Computed values

Sn₂GeSi (Fmm2, no. 42) by LDA => average DOS within approximately ±0.2 eV of the Fermi level 0.121 states/eV per atom
dirubidium selenide (Fdd2, no. 43) by PET-OMat-S (machine-learned potential) (remark: without LO-TO splitting) => maximum zone-center phonon frequency (no LO-TO splitting) 108 cm⁻¹
ZnIn₂SnN₄ (Pmm2, no. 25) by PET-OMat-S (machine-learned potential) => volume per atom 15.1 Å³/atom
V₃Zn (Pm3̄n, no. 223), fixed V₃Au cell by WC => average DOS within approximately ±0.2 eV of the Fermi level 1.642 states/eV per atom, spin polarization near the Fermi level -1.42 %, maximum local spin moment 0.346 Bohr magnetons